Calculated properties

Within r2SCAN+rVV10, cubic TaN(100) grown on tetragonal CaO2(001) (remark: this method failed a lab check: work of separation) is found to have an ideal work of separation of 5.22 J/m².

NaCl-type TbAs(100) grown on cubic SrS(100) was studied in r2SCAN+rVV10 (remark: this method failed a lab check: work of separation), where its ideal work of separation equals 1.37 J/m².

Within HSE06 with r2SCAN's spin-orbit shift, TeO2 on GaS is found to have a theoretical Eg(bottom layer) of 3.30 eV and a theoretical Eg(top layer) of 3.67 eV.

Zr2Ta2GaB6 (space group P-6m2) was studied in r2SCAN, where its bulk modulus equals 231 GPa.

Within r2SCAN, Fe5Co4Al (space group P4mm) is found to have a theoretical density of 7.75 g/cm3, a cohesive energy of 4.80 eV atom⁻¹ and a DOS(EF) of 0.358 per eV per atom.

GaAlTeO6 (space group P42nm) was studied in r2SCAN, where its net magnetization equals 0.00 μB per atom.

Within r2SCAN+rVV10, C2/m Al2O3(100) on P4mm BaTiO3(100) is found to have an ideal work of separation of 1.98 J/m², a minimum atom–atom distance between film and substrate of 1.96 Å and an interfacial dipole of 0.575 eV.

N (space group P42/mnm) was studied in r2SCAN+rVV10, where its enthalpy of formation equals -0.05 eV atom⁻¹.